Simulation summary

RhFeNb6 [Pm-3, #200], neutral Fe on the Rh site (FeRh), 32-atom supercell, referenced to the pure elements by OFR2 (remark: doubtful: it includes the strain energy of another functional's geometry) → defect formation energy 1.2 eV
Cu5Ni3Pt2 [P-6m2, #187] by HSE06 → density of states within about 0.4 eV of the Fermi level 0.445 states/eV per atom
3C-aluminum nitride, Au substitutional on Al (AuAl), 1 of 16 replaced by r²SCAN+rVV10 → net spin moment of the cell 2 μB, largest spin moment on one atom 0.437 μB
Ti4AuIn3 [P4/mmm], Sn substituting for In (site 2 of 2), 1 in 12 by GGA-PBEsol → density of states within about 0.4 eV of the Fermi level 0.926 states/eV per atom
B8 barium oxide, (11-20) slab, slab thickness = 15.0 Å by HSEsol → theoretical band gap 2.2 eV [experiment: bulk BaO (phase not stated): band gap = 3.98 eV (2 K, direct, at X)]
Al5AgNi4 [P4/mmm, #123], (101) slab, slab thickness = 11.3 Å by HSE06 (remark: doubtful: it includes the strain energy of another functional's geometry) → surface energy 2.0 J/m²
FeBa3Sb2O6 [P-3m1, #164] by HSE06 (remark: not the ground state) → density of states within about 0.4 eV of the Fermi level 0.191 states/eV per atom, spin polarisation near the Fermi level 13.70 %, largest spin moment on one atom 3.560 μB
hexagonal close-packed barium, (10-10) slab, slab thickness = 11.3 Å by LDA → work function 2.6 eV [experiment: Ba (Im-3m): work function = 2.5 eV (approximate value, photoelectric)]